Computed values

## PdGe in P6$_3$/mmc
DFT-PBE results
density of states within about 0.4 eV of the Fermi level: 0.454 states/eV per atom